DFT results

Calculations on monoclinic MgZn₂O₃ (space group No. 8) ((100)-plane biaxial strain: +2.4%) with GGA-PBEsol yield a hole conductivity effective mass (directional harmonic mean) of 0.671 mₑ, an E_strain of 7.415 meV/atom and a mean in-plane stress (negative in compression) of 4.316 GPa. Calculations on rhombohedral ordered Mg₀.₂Zn₀.₈S₀.₈Se₀.₂ (space group No. 160) (uniaxially strained by +1.5% along [11̄00]) with LDA yield a cell parameter a of 3.862 Å, a unit cell dimension c of 46.94 Å, a D_calc of 4.094 g/cc, an average nearest-neighbor distance of 2.322 Å, a shortest Zn–neighbor distance in the first coordination shell of 2.297 Å and a largest Zn–ligand distance in the first coordination shell of 2.412 Å. With PET-OMat-S (machine-learned potential), we obtain for orthorhombic Ce₄AuPdCu₂ (space group No. 47) (remark: without LO-TO splitting) an ω_max(Γ) of 176 cm^-1. Calculations on a two-dimensional structure of iron dibromide with LDA (VWN) yield a magnetic moment of 1.33 μB/atom.